Compound  Space group  System  Theory  Remark  Result
Sc2AlInS6  Cm  -  MS1  -  effective mass of electrons 0.55 m0
W2TaZrC4  No. 12  at 4.5 GPa  M11-L  -  DOS within ~0.2 eV of EF 0.225 states/eV per atom
Ga4B3N7  R3m  -  GGA-PBEsol  -  atomic volume 9 A^3/atom
Ag2Au6Mn  No. 12  -2.4% isotropic strain within the (100) plane  DFT-LDA  -  DOS within ~0.2 eV of EF 0.301 states/eV per atom; largest local spin magnetic moment μ_spin 4.089 μB
CsH3Cd2S2O10  No. 12  -  AM05  -  effective mass of electrons 0.48 m0
SnGeSeTe  No. 6  -1.5% isotropic strain within the (001) plane  rev-vdW-DF2  -  atomic volume 27 A^3/atom
Na4Cu2PSb  Amm2  -  GGA-PBEsol  doubtful  average high-frequency dielectric constant 11.57; directionally averaged long-wavelength refractive index 3.402
SrCaSTe  No. 160  -  r²SCAN  -  mh* (harmonic average over directions) 0.450 m0; GH 29.50 GPa; isotropic Young's modulus in the Voigt–Reuss–Hill (VRH) scheme 72.68 GPa; second-order elastic constant C11 80.65 GPa; second-order elastic constant C12 24.91 GPa
arsenic(III) fluoride  No. 225  -  GLLB-SC  -  theoretical minimum direct energy gap 5.394 eV
AgIn2Sb  No. 38  -  GGA-PBEsol  -  atomic volume 28 A^3/atom
VTaMnGe  F-43m  on the lattice of VCrMnGe  r²SCAN  doubtful: the cells may be in different spin or electronic states, so their differences needn't come from the stated change  DOS within ~0.2 eV of EF 0.521 states/eV per atom; Fermi-surface average of vF 2.325 10⁵ m/s
SnAgRhTi  No. 216  -  r²SCAN  -  density ρ 9.354 g/cm3; nearest-neighbor distance averaged over all atoms 2.792 Å; a-axis lattice constant 6.447 Å; average distance from the Ag site to its 8 nearest neighbors 2.792 Å
RuPrNaH6  No. 216  -  SCAN+rVV10  -  DOS within ~0.2 eV of EF 0.906 states/eV per atom; spin polarisation near the Fermi level 100 %; largest local spin magnetic moment μ_spin 1.930 μB
LiNaFr2Se2  No. 115  -  GGA-PBEsol  -  median optical excitation energy 5.184 eV
pyrochlore indium disilicate  -  +3.6% [001]/[110] shear strain  r²SCAN  -  energy difference ΔE with respect to the unstrained lattice 3.434 meV atom⁻¹; stress in shear 3.192 GPa
In3MgIr  No. 221  -  GGA-PBEsol  -  formation energy from the elements 0.1 eV/atom